Simulation summary

compound  symmetry  system  method  remark  result  measured
gamma-MoC  P-6m2, #187  Zr incorporated on the Mo sublattice, 1 in 18  r2SCAN+rVV10  -  density of states within about 0.4 eV of the Fermi energy 0.283 states/eV per atom  -
ZnRb2P2Se6  P-1, #2  Cl incorporated on the Se sublattice (site 5 of 6), 1 in 24  HSE06 hybrid DFT  -  theoretical largest Eg near the Fermi energy 1.463 eV; theoretical gap between the highest occupied and lowest unoccupied levels 1.136 eV; total spin moment per cell 1 Bohr magnetons; maximum site-projected spin moment 0.241 Bohr magnetons  -
Fe3Ge  Pm-3m  Ag substituting for Ge, 12.5% Ag  DFT-LDA  -  density of states within about 0.4 eV of the Fermi energy 0.750 states/eV per atom; near-EF spin polarization -49.44 %; total spin moment per cell 53.95 Bohr magnetons; maximum site-projected spin moment 2.327 Bohr magnetons  -
ZnCd5S2Te4  P1, #1  P incorporated on the Te sublattice (site 3 of 4), 1 in 8  DFT (PBEsol)  -  ΔE_sub 1.25 eV  -
SrScAgSSe2  Cmcm  (110) surface, 3.8 Å film  HSE06 hybrid DFT  -  electron affinity (EA) 3.21 eV  -
Pb2AlZr5  C2/c, #15  Ga incorporated on the Al sublattice, 1 in 4  HSE06 hybrid DFT  -  ΔE_sub -0.33 eV  -
B20 FeSi  -  Ir incorporated on the Si sublattice, 25% Ir  DFT-LDA  doubtful: the moment doesn't fit the electron count, so bands are partly filled on this k-mesh  theoretical gap between the highest occupied and lowest unoccupied levels 0.000 eV  -
PtLi2H6  Fm-3m, #225  -  PET-OMat-S (machine-learned potential)  -  volume per atom 8.3 Å3/atom  -
Cs3RbCd2Pb2  Pm  neutral Cs vacancy (site 3 of 3), 32-atom cell  BLYP  -  total spin moment per cell 0.998 Bohr magnetons; maximum site-projected spin moment 0.051 Bohr magnetons  -
AgCu2Zn3  P4/mmm  (110) surface, 8.0 Å film  HSE06 hybrid DFT  doubtful: it includes the strain energy of another functional's geometry  γ_surf 1.16 J/m2  -
Sr2H2BrI  P4mm, #99  neutral interstitial Br, 24-atom cell  DFT-LDA  -  total spin moment per cell 1 Bohr magnetons; maximum site-projected spin moment 0.041 Bohr magnetons  -
chalcopyrite GaAgS2  I-42d, #122  Ni incorporated on the Ag sublattice, 1 in 8  DFT (PBEsol)  -  total spin moment per cell 1 Bohr magnetons; maximum site-projected spin moment 0.712 Bohr magnetons  -
AlY3N  Cmcm, #63  -  HSEsol  -  density of states within about 0.4 eV of the Fermi energy 0.554 states/eV per atom  -
YLaNa2Te2S2  P2/m, #10  -  B1WC  doubtful: it includes the strain energy of another functional's geometry  formation energy referenced to the P2/m phases of Na2LaYS4 and Na2LaYTe4 76.23 meV per atom  -
Sb5Se8  F-43m, #216  -  MACE-MPA-0 (machine-learned potential)  -  volume per atom 33.0 Å3/atom  -
Ni2PdCo3  P3m1, #156  (11-20) surface plane, 6.3 Å film  DFT (PBEsol)  -  density of states within about 0.2 eV of the Fermi energy 1.197 states/eV per atom; near-EF spin polarization -72.38 %; maximum site-projected spin moment 1.984 Bohr magnetons  -
In2Ca2LiNaF12  P3, #143  -  PBEsol+D3(BJ)  doubtful: it includes the strain energy of another functional's geometry  E_form -3.08 eV per atom  -
CaYRhGa  Amm2  (010) surface, 6.0 Å film  DFT (PBEsol)  -  density of states within about 0.2 eV of the Fermi energy 0.939 states/eV per atom  -
Ni3CuCo4P4  I-42m, #121  -  PET-OMat-S (machine-learned potential)  -  volume per atom 11.0 Å3/atom  -
Al3Ru5Ti2  P2/m, #10  (110) surface plane, 11.1 Å film  PET-OMat-S (machine-learned potential)  -  γ_surf 2.53 J/m2  -
CrB-type NbB  -  (100) surface plane, 9.8 Å film  optB88-vdW  -  work function Φ 4.24 eV  NbB (Cmcm): work function 3.58 eV (extrapolated to 0 K from linear high-temperature dependence)
ZnBaS2  P42/m, #84  -  DSH  -  theoretical E_gap 4.30 eV  -
Zn5CdO6  Cm, #8  N incorporated on the O sublattice (site 5 of 6), 8.33% N  DFT-LDA  -  total spin moment per cell 1 Bohr magnetons; maximum site-projected spin moment 0.525 Bohr magnetons  -
Zn3S2Se  Cmc21, #36  -  HSE12s  -  theoretical E_gap 3.05 eV  -